DFT results

Au_Al substitutional defect at a 30° Shockley partial with Al core in AlSb (F-43m) (Burgers vector 1/6⟨112⟩, line along ⟨110⟩, glide plane (111), core structure: glide set, with its core atoms paired along the line, one defect per 17.5 Å of line) was studied in r2SCAN, where its distance from Au to its nearest atom (at the core, charge 0) equals 2.53 Å, its Löwdin charge of Au (at the core, charge 0) equals 0.56 e, its distance of its best site from the core's centre (charge 0) equals 0.6 Å and its excess Voronoi volume of its best site in the clean core (charge 0) equals -2.9 %.